Calculated properties

With r2SCAN+D3(BJ), we obtain for the (010) face of O2 Pd1 Rb2 (space group Cmc21) (22.3 Å thick film) a calculated direct band gap of 0.755 eV.
With HSE06 hybrid DFT, we obtain for the (110) face of Fr2 Se3 (space group Cmc21) (6.5 Å thick film) a calculated direct band gap of 2.382 eV.
Calculations on Al1 Ga1 In1 P3 (space group Cmc21) with HSE06 hybrid DFT yield a calculated direct band gap of 2.217 eV.
Calculations on Cl6 Cu2 Sn1 (space group R3) with HSE06+D3 yield a calculated direct band gap of 2.356 eV.
With HSE06 hybrid DFT, we obtain for the (100) face of Mg1 Sb2 Sr2 (space group Cmc21) (4.7 Å thick film) a calculated direct band gap of 1.001 eV.
Calculations on the (110) surface of BaScAuTe3 (space group Cmcm) (4.2 Å film) with r2SCAN meta-GGA (remark: doubtful: the cells may differ in a second way, such as a distortion that only some of them made, so their differences needn't come from the stated change) yield a calculated direct band gap of 0.720 eV.
Calculations on the (11-20) face of As1 Ga2 In2 N3 (space group R3m) (3.5 Å thick film) with r2SCAN+D3(BJ)-ATM yield a calculated direct band gap of 2.027 eV.
With DFT-LDA, we obtain for the (100) face of Mg1 Se4 Te1 Zn4 (space group Imm2) (8.2 Å thick film) a calculated direct band gap of 1.779 eV.
Calculations on an atomically thin sheet of Se5 Sn1 (space group C2/m) (number of layers: 4) with HSE06+D3 yield a calculated direct band gap of 1.476 eV.
Calculations on the (11-20) face of C1 Ge6 Si1 (space group R3m) (3.8 Å thick film) with HISS yield a calculated direct band gap of 1.282 eV.
With DFT (PBEsol), we obtain for BaTeI (space group Immm) a calculated direct band gap of 0.971 eV.
Calculations on the (001) face of Au1 La1 S2 (space group Pmma) (11.5 Å thick film) with HSE06 hybrid DFT yield a calculated direct band gap of 1.596 eV.
With WC, we obtain for the (001) surface of CaMgGe (space group Pnma) (16.6 Å film) (remark: doubtful: the gap is so narrow that the bands may be crossed or inverted) a calculated direct band gap of 0.084 eV.
With HSE06 hybrid DFT, we obtain for O3 Se1 Sr1 (space group P21/m) a calculated direct band gap of 5.116 eV.
Calculations on the (11-20) face of Cd4 Mg1 Te5 (space group R3m) (6.9 Å thick film) with HSE06 hybrid DFT yield a calculated direct band gap of 2.419 eV.
Calculations on the (11-20) face of Ba2 I1 P1 (space group R-3m) (9.4 Å thick film) with HSE06 hybrid DFT yield a calculated direct band gap of 1.903 eV.
With sX-LDA, we obtain for an atomically thin sheet of Mo1 O6 Te1 Zn1 (space group P21212) (number of layers: 2) a calculated direct band gap of 4.161 eV.
Calculations on the (11-20) surface of MgHfAs2 (space group R-3m) (11.4 Å film) with HISS+SOC yield a calculated direct band gap of 0.562 eV.
With DFT-LDA, we obtain for the (11-20) face of As1 In1 Se1 Zn1 (space group R3m) (16.7 Å thick film) a calculated direct band gap of 0.798 eV.
With HISS, we obtain for a sheet of GeSSe (space group Pmm2) (1 layer) a calculated direct band gap of 2.065 eV.
Calculations on the (11-20) face of Al5 As3 Sb2 (space group R3m) (6.2 Å thick film) with HISS+SOC yield a calculated direct band gap of 0.889 eV.
With HISS, we obtain for F4 La2 S2 Sr1 (space group I4/mmm) a calculated direct band gap of 3.134 eV.
Calculations on F6 Pd1 Rb2 (space group Fm-3m) with r2SCAN meta-GGA yield a calculated direct band gap of 2.816 eV.
With HSE06 hybrid DFT, we obtain for a (0001)-oriented slab of Br3 La1 (~11 Å thick, outermost Br replaced by I) a calculated direct band gap of 3.943 eV.